Computed values

With vdW-DF-C09, we obtain for Mg3Ag3Zn2 (space group Immm) a N(E) within ~0.2 eV of E_F of 0.221 states/eV per atom.

Calculations on the (11-20) face of titanium digermanide (TiGe2) (space group P6222, #180) (10.6 Å thick) with DFT (LDA) yield a N(E) within ~0.2 eV of E_F of 0.635 states/eV per atom.

With DFT (r2SCAN), we obtain for the (001) ZnNi8Co2 surface (space group C2/m, #12) (10.6 Å thick) a N(E) within ~0.2 eV of E_F of 0.826 states/eV per atom, a spin polarisation of the electronic states near the Fermi level of -63.98 % and a largest atomic spin magnetic moment of 2.159 Bohr magnetons.

Calculations on a two-dimensional (2D) nanosheet of HfSeTe (space group P-3m1, #164) (thickness 1 layer) with DFT (LDA) yield a N(E) within ~0.2 eV of E_F of 0.233 states/eV per atom.